Computed values

the surface reaction Si₃H₈* → SiH₃SiH₂* + SiH₃* on the (011) face of MnP-type RhSi (lattice axes ordered b < a < c) with Si termination and 12.6 preadsorbed Si per nm² (1.58 nm² of surface per periodic cell) was studied in harmonic transition-state theory on rev-vdW-DF2 (remark: this method missed its lab check on clean surfaces' barriers; the search may have missed a lower arrangement of the layer), where its log10 kf(200 °C) in s⁻¹ equals 4.8, its log10 kf(300 °C) in s⁻¹ equals 6.0, its log10 kf(400 °C) in s⁻¹ equals 6.9, its log10 of the reverse rate coefficient in s⁻¹ per surface site at 300 °C, for unit coverages of the reacting species equals -2.6 and its common logarithm of the reaction probability per molecule striking the surface from the gas at 300 °C equals -5.6.